Computed values

Formula  Space group  System  Method  Remark  Result
CrCo2Ga Heusler alloy  -  Ge_Ga center, 1/8 substitution  DFT (LDA)  -  density of states within about 0.4 eV of the Fermi energy 1.054 states/eV per atom; DOS spin polarization near E_F 72.36 %; net spin magnetization integrated over the cell 25.11 μ_B; maximum local spin moment 1.575 μ_B
NiAlP  F-43m  (110) surface, 15.4 Å film  DFT-PBEsol  -  surface energy per unit area 1.24 J m⁻²
KLaGeSe4  No. 4  V_Se^× center (site 2 of 4), supercell size: 28 atoms, reference: pure elements  vdW-DF-C09  doubtful: it includes the strain energy of another functional's geometry  ΔE_f 1.32 eV
CsMgH3  R-3m  O substituting for H (site 1 of 2), 11.1% O  DFT-r2SCAN  -  net spin magnetization integrated over the cell 1 μ_B; maximum local spin moment 0.288 μ_B
G-phase MnAl12  -  Sb_Mn center, 1/4 substitution  SevenNet-l3i5 (machine-learned potential)  -  energy of substitution 3.60 eV
FeCo3Ni8  No. 162  -  PET-OMat-S (machine-learned potential)  -  polycrystalline shear modulus in the Voigt-Reuss-Hill approximation 93.35 GPa; VRH Young's modulus 239.3 GPa; C11 320.5 GPa; C12 136.3 GPa; C13 92.70 GPa; C33 360.6 GPa
Ba2SrAu  No. 123  Au_i^× center, periodic cell with 32 atoms  DFT-HSE06  -  density of states within about 0.4 eV of the Fermi energy 0.814 states/eV per atom
CdZn7S8  No. 6  P_S center (site 6 of 8), 1/16 substitution  DFT-PBEsol  doubtful  net spin magnetization integrated over the cell 0.333 μ_B; maximum local spin moment 0.099 μ_B
BaLa2FeS5  No. 140  V_Ba^× center, supercell size: 36 atoms, reference: pure elements  r²SCAN+rVV10  -  ΔE_f 5.65 eV
SrGeN2  No. 122  -  vdW-DF-cx  doubtful  direction-averaged hole mass m_h (harmonic mean) 1.029 mₑ
ZrCuAl  P-62m  -  DFT-PBEsol  -  frequency of the lowest Γ-point optical mode (negative values denote imaginary frequencies) 133.0 1/cm
YRhZn  No. 189  (10-10) surface, slab thickness = 12.2 Å  r²SCAN+rVV10  -  E_vac − E_F 3.16 eV
BaMn3As3  No. 176  (10-10) surface, slab thickness = 15.0 Å  PET-OMat-S (machine-learned potential)  -  surface energy per unit area 0.29 J m⁻²
Ba3Al2SnO9  No. 164  -  MACE-MPA-0 (machine-learned potential)  -  enthalpy of formation -2.53 eV atom⁻¹
Mg2GaGe  No. 11  (010) surface, slab thickness = 4.0 Å  DFT-HSE06  doubtful: it includes the strain energy of another functional's geometry  surface energy per unit area 0.66 J m⁻²
low-temperature chromium triiodide  -  2D form, 1-layer slab  HISS  -  magnetization M 0.75 μB per atom
Pb2TiSnO6  No. 107  -  TPSS  -  enthalpy of formation -1.95 eV atom⁻¹
ScAuSi  No. 187  (11-20) surface, slab thickness = 6.3 Å  r²SCAN+rVV10  -  E_vac − E_F 4.47 eV
trirutile-type MgBi2O6  -  Sb_Bi center, doped with 12.5% antimony  DFT-PBEsol  -  calculated HOMO-LUMO gap 0.000 eV
Hf4Ti3CN6  No. 160  -  optB86b-vdW  doubtful: it includes the strain energy of another functional's geometry  enthalpy of formation -1.84 eV atom⁻¹
InGa4Sb5  No. 44  (010) surface, slab thickness = 10.9 Å  PET-OMAD-S (machine-learned potential)  -  surface energy per unit area 0.51 J m⁻²
BaScCuTe3  No. 11  -  DFT-HSE06  -  length of lattice vector a 9.085 Å; b-axis length 4.333 Å; c-axis lattice parameter 9.766 Å; volumetric mass density 5.659 g/cm3; avg. NN distance r_NN 2.891 Å; cell angle beta (conventional cell) 106.3 °
Pd6Au5Al  No. 71  -  DFT-PBEsol  -  K_0 184 GPa
Cd4ZnS5  No. 160  -  DFT-r2SCAN  -  direction-averaged hole mass m_h (harmonic mean) 0.389 mₑ
PtBr2I2  No. 12  S_Br center, 1/10 substitution  r²SCAN0  -  net spin magnetization integrated over the cell 1 μ_B; maximum local spin moment 0.549 μ_B
Sc2Cr2CSi2  No. 12  (100) surface, slab thickness = 8.5 Å  DFT-r2SCAN  -  calculated energy band gap 0.00 eV
RuIr  No. 141  -  DFT (LDA)  -  density of states within about 0.2 eV of the Fermi energy 0.935 states/eV per atom; ⟨v_F⟩ 6.463 10⁵ m/s
Al2AsSb  No. 166  (010) surface, slab thickness = 3.8 Å  DFT-HSE06  doubtful  calculated smallest direct gap 0.728 eV
Cu7Al  Fm-3m  neutral H interstitial, 32-atom cell  DFT-r2SCAN  -  density of states within about 0.4 eV of the Fermi energy 0.270 states/eV per atom
Nb3W4  No. 166  -  DFT-r2SCAN  -  average volume per atom 16.6 Å³ per atom
BaLa4  No. 139  -  DFT-r2SCAN  -  enthalpy of formation 0.07 eV atom⁻¹
BaSbAs2  C2/m  neutral H interstitial, 32-atom cell, from the pure elements  DFT-r2SCAN  -  ΔE_f 0.97 eV